Computed values

compound  space group  functional  result
KLiTiSe₃  C2/c, #15  r2SCAN+rVV10  mean Bader basin volume (K) 21.6 Å³; mean Bader basin volume (Li) 3.8 Å³; mean Bader basin volume (Ti) 10.4 Å³; mean Bader basin volume (Se) 37.8 Å³
Eu₂Cd₂As₃  C2/m, #12  r2SCAN+rVV10  mean Bader basin volume (Eu) 20.6 Å³; mean Bader basin volume (Cd) 21.0 Å³; mean Bader basin volume (As) 30.0 Å³
Ba2Pd12As7  P-3  r2SCAN  mean Bader basin volume (Ba) 23.3 Å³; mean Bader basin volume (Pd) 17.5 Å³; mean Bader basin volume (As) 17.4 Å³
Ta14AuS2  R-3  r2SCAN  mean Bader basin volume (Ta) 17.1 Å³; mean Bader basin volume (Au) 22.3 Å³; mean Bader basin volume (S) 16.3 Å³
Cs2YbInI6  Fm-3m  r2SCAN+rVV10  mean Bader basin volume (Cs) 45.7 Å³; mean Bader basin volume (Yb) 16.6 Å³; mean Bader basin volume (In) 23.4 Å³; mean Bader basin volume (I) 54.2 Å³
PdPt₂Au  R-3m, #166  r2SCAN  mean Bader basin volume (Pd) 14.3 Å³; mean Bader basin volume (Pt) 16.3 Å³; mean Bader basin volume (Au) 16.0 Å³
C11H9F3N4O2  P-1  r2SCAN+rVV10  mean Bader basin volume (C) 9.1 Å³; mean Bader basin volume (H) 5.4 Å³; mean Bader basin volume (O) 14.7 Å³; mean Bader basin volume (N) 11.5 Å³; mean Bader basin volume (F) 15.8 Å³
Ba₃MoO₆  R-3, #148  r2SCAN  mean Bader basin volume (Ba) 25.8 Å³; mean Bader basin volume (Mo) 8.6 Å³; mean Bader basin volume (O) 16.3 Å³
TaFe₄Pd  F-43m, #216  r2SCAN  mean Bader basin volume (Ta) 14.4 Å³; mean Bader basin volume (Fe) 11.8 Å³; mean Bader basin volume (Pd) 17.1 Å³
LiGeVO₅  P2₁/m, #11  r2SCAN  mean Bader basin volume (Li) 3.0 Å³; mean Bader basin volume (Ge) 7.7 Å³; mean Bader basin volume (V) 7.0 Å³; mean Bader basin volume (O) 15.6 Å³
LaInGa₂  P4/mmm, #123  r2SCAN  mean Bader basin volume (La) 22.5 Å³; mean Bader basin volume (In) 25.4 Å³; mean Bader basin volume (Ga) 23.5 Å³
Ba2Pd2GaAl  Ibam  r2SCAN+rVV10  mean Bader basin volume (Ba) 33.5 Å³; mean Bader basin volume (Pd) 33.5 Å³; mean Bader basin volume (Ga) 17.0 Å³; mean Bader basin volume (Al) 9.9 Å³
FeCuZn  Pbcm  r2SCAN  mean Bader basin volume (Fe) 12.2 Å³; mean Bader basin volume (Cu) 12.2 Å³; mean Bader basin volume (Zn) 12.3 Å³
LiBa₂AlSi₂  Ibam, #72  r2SCAN  mean Bader basin volume (Li) 3.8 Å³; mean Bader basin volume (Ba) 30.8 Å³; mean Bader basin volume (Al) 10.6 Å³; mean Bader basin volume (Si) 41.8 Å³
YGaSn₂  I4/mmm, #139  r2SCAN  mean Bader basin volume (Y) 16.7 Å³; mean Bader basin volume (Ga) 22.6 Å³; mean Bader basin volume (Sn) 27.6 Å³
TiWNi₆  P-6m2, #187  r2SCAN  mean Bader basin volume (Ti) 8.8 Å³; mean Bader basin volume (W) 13.6 Å³; mean Bader basin volume (Ni) 11.6 Å³
Rb₂MgMnCl₆  R-3m, #166  r2SCAN+U+rVV10  mean Bader basin volume (Rb) 28.0 Å³; mean Bader basin volume (Mg) 5.3 Å³; mean Bader basin volume (Mn) 10.8 Å³; mean Bader basin volume (Cl) 30.6 Å³
Y5SnSe4  I4/m  r2SCAN+rVV10  mean Bader basin volume (Y) 16.3 Å³; mean Bader basin volume (Sn) 39.2 Å³; mean Bader basin volume (Se) 32.2 Å³
Ga₂SbTe₄  P4/nnc, #126  r2SCAN+rVV10  mean Bader basin volume (Ga) 16.7 Å³; mean Bader basin volume (Sb) 31.1 Å³; mean Bader basin volume (Te) 39.8 Å³
Ba2Pb(OH)6  R-3  r2SCAN+rVV10  mean Bader basin volume (Ba) 24.3 Å³; mean Bader basin volume (Pb) 21.7 Å³; mean Bader basin volume (O) 16.5 Å³; mean Bader basin volume (H) 1.9 Å³
Na₂PtH₆  Fm-3m, #225  r2SCAN  mean Bader basin volume (Na) 9.2 Å³; mean Bader basin volume (Pt) 21.1 Å³; mean Bader basin volume (H) 9.4 Å³
LaMgAuTe₃  P2₁/m, #11  r2SCAN+rVV10  mean Bader basin volume (La) 23.1 Å³; mean Bader basin volume (Mg) 6.8 Å³; mean Bader basin volume (Au) 22.5 Å³; mean Bader basin volume (Te) 39.6 Å³
Bi₂O₂S  C2/c, #15  r2SCAN  mean Bader basin volume (Bi) 21.0 Å³; mean Bader basin volume (O) 14.3 Å³; mean Bader basin volume (S) 30.4 Å³
AgGaIBr₃  P1, #1  r2SCAN+rVV10  mean Bader basin volume (Ag) 24.7 Å³; mean Bader basin volume (Ga) 13.3 Å³; mean Bader basin volume (I) 45.8 Å³; mean Bader basin volume (Br) 37.8 Å³
Ge2Nb2O7  P21  r2SCAN  mean Bader basin volume (Ge) 16.9 Å³; mean Bader basin volume (Nb) 9.5 Å³; mean Bader basin volume (O) 14.0 Å³
Sm2Si2O7  P21/c  r2SCAN  mean Bader basin volume (Sm) 14.9 Å³; mean Bader basin volume (Si) 2.7 Å³; mean Bader basin volume (O) 13.8 Å³
Sc2Ru2In  Immm  r2SCAN  mean Bader basin volume (Sc) 11.4 Å³; mean Bader basin volume (Ru) 24.7 Å³; mean Bader basin volume (In) 21.6 Å³
Pd₄P  I4₁/a, #88  r2SCAN  mean Bader basin volume (Pd) 15.7 Å³; mean Bader basin volume (P) 11.4 Å³
CoO₂  Pnnm, #58  r2SCAN+U  mean Bader basin volume (Co) 6.7 Å³; mean Bader basin volume (O) 9.2 Å³
BaCrS3  Cm  r2SCAN  mean Bader basin volume (Ba) 25.9 Å³; mean Bader basin volume (Cr) 9.0 Å³; mean Bader basin volume (S) 25.6 Å³
Li2Ni3F8  C2/m  r2SCAN+U  mean Bader basin volume (Li) 3.2 Å³; mean Bader basin volume (Ni) 8.7 Å³; mean Bader basin volume (F) 14.0 Å³
BaMn₂Se₃  Cmcm, #63  r2SCAN+rVV10  mean Bader basin volume (Ba) 26.6 Å³; mean Bader basin volume (Mn) 13.0 Å³; mean Bader basin volume (Se) 31.9 Å³